DFT results

zinc-blende GaAs (F-43m), Cr on Ga's site, net spin 3 μB at charge 0 and 4 μB at charge -1 by hybrid DFT (HSE06) → generalized coordinate change ΔQ, charge states 0/-1 2.78 amu^½ Å, maximum atomic displacement between charge states 0 and -1 0.13 Å
interstitial C near the interface of SiO2 on 4H-SiC(1-100), 0.9 Å into the 4H-SiC from interface 1, bonded to 3 C at charge +2, bonded to 3 C + 1 Si at charge -4 by hybrid DFT (HSE06) (remark: one site in one model; a metastable level; includes a wider rearrangement of the stack; the defect moves or rebonds away from this site; not converged with the cell's size; an unsure charge correction; this method missed its lab check; includes rebonding) → offset ΔQ of the potential energy minima in the configuration coordinate diagram, -1/-2 11.5 amu^½ Å
wurtzite GaN (P63mc), Mn on Ga's site next to a vacancy of Ga, net spin 3 μB at charge -2 and 4 μB at charge -3 by DD-r2SCAN → generalized coordinate change ΔQ, charge states -2/-3 1.51 amu^½ Å, maximum atomic displacement between charge states -2 and -3 0.18 Å
monoclinic hafnia, Sr-on-Hf substitution (Sr_Hf), net spin 1 μB at charge -1 and 0 μB at charge -2 by DFT (r2SCAN) (remark: one charge is never the lowest (negative U)) → generalized coordinate change ΔQ, charge states -1/-2 3.45 amu^½ Å, maximum atomic displacement between charge states -1 and -2 0.24 Å
zincite (zinc oxide), vacancy–H complex (Vac_O–H_i), net spin 1 μB at charge +2 and 0 μB at charge +1, in a metastable form at charge +1 by DD-r2SCAN (remark: one charge is never the lowest (negative U); the pair isn't bound at some charges) → generalized coordinate change ΔQ, charge states +2/+1 6.13 amu^½ Å, maximum atomic displacement between charge states +2 and +1 0.39 Å
beta-silicon nitride (P63/m, No. 176), As-on-N substitution (As_N), on the N site with 3 Si neighbours at a mean 1.74 Å, net spin 0 μB at charge -2 and 1 μB at charge -3 by HISS (remark: it has rearranged away from the named sites; one charge is never the lowest (negative U)) → generalized coordinate change ΔQ, charge states -2/-3 3.63 amu^½ Å, maximum atomic displacement between charge states -2 and -3 0.32 Å
IGZO (P2/m, No. 10), Co-on-Ga substitution (Co_Ga), with its cations ordered, net spin 4 μB at charge 0 and 3 μB at charge -1 by DFT (r2SCAN) → generalized coordinate change ΔQ, charge states 0/-1 2.25 amu^½ Å, maximum atomic displacement between charge states 0 and -1 0.15 Å
4H-silicon carbide (P63mc, No. 186), P–vacancy complex (P_C–Vac_Si), on the hexagonal site of Si and the quasi-cubic site of C, net spin 1 μB at charge 0 and 0 μB at charge -1 by hybrid DFT (HSE06) (remark: the same atoms are lower as another defect; the spin is unsure; it has rearranged away from the named sites; one charge would lose its carrier to a band) → generalized coordinate change ΔQ, charge states 0/-1 6.56 amu^½ Å, maximum atomic displacement between charge states 0 and -1 0.92 Å
quartz (silica) (P3221, No. 154), As-on-O substitution (As_O), net spin 1 μB at charge 0 and 0 μB at charge -1 by HISS (remark: a lower state was found) → generalized coordinate change ΔQ, charge states 0/-1 1.81 amu^½ Å, maximum atomic displacement between charge states 0 and -1 0.12 Å
α-aluminum oxide, Se-on-O substitution (Se_O), net spin 1 μB at charge +3 and 0 μB at charge +2, in a metastable form at charge +3 by hybrid DFT (HSE06) (remark: one charge is never the lowest (negative U)) → generalized coordinate change ΔQ, charge states +3/+2 2.43 amu^½ Å, maximum atomic displacement between charge states +3 and +2 0.19 Å
α-germanium, Sb–vacancy pair (E center) (Sb_Ge–Vac_Ge), net spin 1 μB at charge -2 and 0 μB at charge -3 by DD-r2SCAN (remark: less sure for a partly filled level; depends on the cell's size) → generalized coordinate change ΔQ, charge states -2/-3 1.51 amu^½ Å, maximum atomic displacement between charge states -2 and -3 0.06 Å
β-gallium(III) oxide (C2/m, No. 12), N-on-O substitution (N_O), on the O site with 3 Ga neighbours at a mean 1.87 Å, net spin 0 μB at charge +1 and 1 μB at charge 0 by hybrid DFT (HSE06) → generalized coordinate change ΔQ, charge states +1/0 4.28 amu^½ Å, maximum atomic displacement between charge states +1 and 0 0.59 Å
sinoite (disilicon dinitride oxide), interstitial H atom (H_i), net spin 0 μB at charge +1 and 1 μB at charge 0 by HISS (remark: one charge is never the lowest (negative U)) → generalized coordinate change ΔQ, charge states +1/0 2.06 amu^½ Å, maximum atomic displacement between charge states +1 and 0 1.35 Å
V_O defect in the interface region of a-SiO2 on a-InGaZnO4, interface model 2, 0.5 Å into the amorphous SiO2 from interface 2, at a site bonded to 1 Si + 2 Zn by hybrid DFT (HSE06) (remark: one site in one model; includes a wider rearrangement of the stack; not converged with the cell's size; this method missed its lab check; includes rebonding) → offset ΔQ of the potential energy minima in the configuration coordinate diagram, +2/0 25.6 amu^½ Å
hexagonal lanthana, Zn-on-La substitution (Zn_La), net spin 1 μB at charge 0 and 0 μB at charge -1 by hybrid DFT (HSE06) (remark: the same atoms are lower as another defect) → generalized coordinate change ΔQ, charge states 0/-1 3.64 amu^½ Å, maximum atomic displacement between charge states 0 and -1 0.25 Å
interstitial H near the interface of amorphous Al2O3 on amorphous SiO2, 4.9 Å into the amorphous Al2O3 from interface 2, bonded to 1 O at charge +1, bonded to 2 Al at charge -1 by hybrid DFT (HSE06) (remark: one site in one model; includes a wider rearrangement of the stack; not converged with the cell's size; this method missed its lab check; includes rebonding) → offset ΔQ of the potential energy minima in the configuration coordinate diagram, +1/-1 20.6 amu^½ Å